First-principles data

Na3LiCa2N2I2 (Fmmm) | DFT (PBEsol) | a-axis length: 8.984 Å | b lattice parameter: 9.445 Å | lattice constant c: 9.897 Å
Ca2Pb (No. 62) | r2SCAN meta-GGA (remark: doubtful: it includes the strain energy of another functional's geometry) | ΔEf: -0.7 eV per atom [measured: formation enthalpy -215.48 kJ/mol, or -0.74442 eV/atom (298 K)]
Mg2TaPt3 (No. 123), (110) surface plane, thickness t = 8.1 Å | DFT (PBEsol) | density of electronic states g(E) within roughly 0.2 eV on either side of the Fermi level: 0.586 states/eV per atom
Y2TaPt9 (No. 123) | r2SCAN meta-GGA | a-axis length: 4.050 Å | lattice constant c: 12.18 Å
ZnMoO4 (No. 13), Re-on-Zn substitution, 1 out of 4 | AM05 (remark: doubtful: differences from other cells or methods may come from unequal k-meshes, smearings or other settings) | max. atomic spin moment ms: 0.842 Bohr magnetons
CsSrF3 (No. 221) | DD-r2SCANH | calculated widest band gap in the vicinity of the Fermi level: 11.75 eV | calculated ε(lowest unoccupied) − ε(highest occupied): 11.75 eV
MoPt6Ni5, slab cut parallel to the (001) plane, t_film ≈ 11 Å, surface ∥ parent {110}_tet, Pd replacing the outermost Ni | DFT (PBEsol) | magnetic moment per atom: 0.1 μ_B/atom
Sc3In2GaN6 (No. 164) | DFT (PBEsol) | calculated widest band gap in the vicinity of the Fermi level: 0.553 eV | calculated ε(lowest unoccupied) − ε(highest occupied): 0.553 eV